formula	system	functional	remark	shortest bond length Ti-H [Å]	longest bond length Ti-H [Å]	shortest bond length Ti-Si [Å]	longest bond length Ti-Si [Å]	bond length Ti-B (to the adsorbate) [Å]
pristine C54 TiSi2(001)	surface Ti atom (bonded to 2 H and 8 Si, and to B of the adsorbate; level with the adsorbate-free surface's top heavy atom) beside intact adsorbed B2H6, adsorbed at an areal density of 0.64/nm²	r2SCAN+rVV10	the thin slab distorts; the surface is metastable, as it has a lower form; at best metastable, as a reacted form is lower	2.07	2.08	2.52	3.04	2.37